DFT results

## a-InGaZnO$_{4}$ (cooled at 270 K/ps) with interstitial O, at a site where it rests at charge 0 as a peroxide ion, with O bonded to Zn at 2.02 Å, Ga at 2.06 Å, and O bonded to Ga at 1.98 Å, Zn at 2.03 Å
HISS results
remark: a learned potential made the glass; not checked against measurements, and a related check on crystals missed; a single hole may be bound too weakly; one site in one model; includes a lasting rearrangement of the glass
E$_{CBM}$ - E(0/−): 1.52 eV
E$_{CBM}$ - E(−/2−): 1.79 eV
E(0/−) - E$_{VBM}$: 2.01 eV
E(−/2−) - E$_{VBM}$: 1.75 eV

## amorphous SiO2, one N2 molecule, at one cell's bottleneck, in a ring of 8 Si and 8 O atoms, centred 2.04 Å from the nearest atom of the undisturbed glass, closest contact N to O 2.59 Å
PBE0-D3(BJ) on r²SCAN+rVV10 geometries results
remark: not checked against measurements; a learned potential made the glass
activation energy of permeability (peak of the lowest-barrier path across the glass, gas-phase reference): 0.97 eV
diffusion energy barrier ΔE$_{diff}$ (top of the easiest pathway through the glass, with the lowest-energy site as zero): 1.28 eV